An isolated sheet of Sn2GeZnO4 [Pm] (number of layers: 1) was studied in r2SCAN+rVV10, where its mean NN distance equals 2.001 Å, its distance between the outermost atomic planes equals 2.367 Å, its a equals 4.067 Å and its b equals 6.825 Å.

Within DFT (PBEsol), a Ni2CuZn3(110) slab [P4/mmm] (7.6 Å slab) is found to have a mean NN distance of 2.453 Å, a film thickness (nucleus to nucleus) of 5.843 Å and a smallest interatomic separation of 2.394 Å.

a HfWO4(010) slab [Cmmm] (7.0 Å slab) was studied in DFT (PBE), where its mean NN distance equals 1.980 Å, its film thickness (nucleus to nucleus) equals 6.324 Å and its smallest interatomic separation equals 1.908 Å.

Within DFT (PBE), a baddeleyite TiO2(001) slab (10.0 Å slab) is found to have a mean NN distance of 1.847 Å, a film thickness (nucleus to nucleus) of 9.508 Å and a smallest interatomic separation of 1.786 Å.

Within DFT (PBEsol), a Li2AgSn2(001) slab [I4_1/amd] (5.0 Å slab) is found to have a mean NN distance of 2.701 Å, a film thickness (nucleus to nucleus) of 3.298 Å and a smallest interatomic separation of 2.629 Å.

Within DFT (PBEsol), a RhPtO4(010) slab [Cmmm] (6.4 Å slab) is found to have a mean NN distance of 1.957 Å, a film thickness (nucleus to nucleus) of 5.729 Å and a smallest interatomic separation of 1.915 Å.

Within DFT (PBEsol), a RuCoAl2(110) slab [P4/mmm] (10.3 Å slab) is found to have a mean NN distance of 2.475 Å, a film thickness (nucleus to nucleus) of 8.328 Å and a smallest interatomic separation of 2.396 Å.

The (110) surface of BN [F-43m] (7.7 Å film) was studied in DFT (PBE), where its mean NN distance equals 1.516 Å, its film thickness (nucleus to nucleus) equals 6.402 Å and its smallest interatomic separation equals 1.459 Å.

a NiCuAl2(110) slab [P4/mmm] (6.2 Å slab) was studied in DFT (PBEsol), where its mean NN distance equals 2.464 Å, its film thickness (nucleus to nucleus) equals 4.234 Å and its smallest interatomic separation equals 2.383 Å.

a rutile VO2(100) slab [P4_2/mnm] (4.6 Å slab) was studied in DFT (PBE), where its mean NN distance equals 1.803 Å, its film thickness (nucleus to nucleus) equals 4.199 Å and its smallest interatomic separation equals 1.799 Å.

a ZnSnO3(001) slab [C2/m] (6.0 Å slab) was studied in DFT (PBE), where its mean NN distance equals 1.951 Å, its film thickness (nucleus to nucleus) equals 4.745 Å and its smallest interatomic separation equals 1.899 Å.

Within DFT (PBE), an Ir2ZnB2(101) slab [I4/mmm] (8.7 Å slab) is found to have a mean NN distance of 2.198 Å, a film thickness (nucleus to nucleus) of 7.982 Å and a smallest interatomic separation of 2.045 Å.

A slab cut parallel to the (10-10) plane of NiTe2 (approx. thickness 10 Å, Cl instead of the outermost Te) was studied in DFT (PBEsol), where its mean NN distance equals 2.452 Å, its distance between the outermost atomic planes equals 8.570 Å and its separation between a replacement atom and the closest atom in the rest of the thin film equals 2.356 Å.

Within DFT (PBE), a rock-salt ZrC(001) slab (14.1 Å slab) is found to have a mean NN distance of 2.307 Å, a film thickness (nucleus to nucleus) of 11.77 Å and a smallest interatomic separation of 2.245 Å.

Within DFT (PBE), a PdBiSb(001) slab [P-1] (12.6 Å slab) is found to have a mean NN distance of 2.783 Å, a film thickness (nucleus to nucleus) of 10.68 Å and a smallest interatomic separation of 2.714 Å.

Within DFT (PBEsol), a RuCoSi4(110) slab [C2/m] (7.1 Å slab) is found to have a mean NN distance of 2.285 Å, a film thickness (nucleus to nucleus) of 6.282 Å and a smallest interatomic separation of 2.198 Å.

Within DFT (PBEsol), a K4ZnAs2(11-20) slab [R-3m] (8.5 Å slab) is found to have a mean NN distance of 2.821 Å, a film thickness (nucleus to nucleus) of 5.759 Å and a smallest interatomic separation of 2.286 Å.

an α-Ta2C(10-10) slab (13.4 Å slab) was studied in DFT (PBEsol), where its mean NN distance equals 2.149 Å, its film thickness (nucleus to nucleus) equals 12.06 Å and its smallest interatomic separation equals 2.088 Å.

Within DFT (r2SCAN), an ordered Sc0.25Al0.75N(11-20) slab [P3m1] (6.4 Å slab) is found to have a mean NN distance of 1.851 Å, a film thickness (nucleus to nucleus) of 5.268 Å and a smallest interatomic separation of 1.787 Å.

Within PBE+D3(BJ), an isolated sheet of ZnAl2S4 [R3m] (2 monolayers) is found to have a mean NN distance of 2.280 Å, a distance between the outermost atomic planes of 20.81 Å and a mean layer spacing of 11.79 Å.

a VTiGe2(100) slab [Immm] (7.1 Å slab) was studied in DFT (PBE), where its mean NN distance equals 2.568 Å, its film thickness (nucleus to nucleus) equals 5.574 Å and its smallest interatomic separation equals 2.471 Å.

Within PBE+D3(BJ), an isolated sheet of BiSbS3 [R3m] (3 monolayers) is found to have a mean NN distance of 2.735 Å, a distance between the outermost atomic planes of 24.88 Å and a mean layer spacing of 9.159 Å.

Within DFT (r2SCAN), an YNbO4(001) slab [P2/c] (10.5 Å slab) is found to have a mean NN distance of 1.944 Å, a film thickness (nucleus to nucleus) of 9.943 Å and a smallest interatomic separation of 1.831 Å.

Within DFT (r2SCAN), the (100) surface of RuC2 [Pmmn] (3.8 Å film) is found to have a mean NN distance of 1.597 Å, a film thickness (nucleus to nucleus) of 2.361 Å and a smallest interatomic separation of 1.353 Å.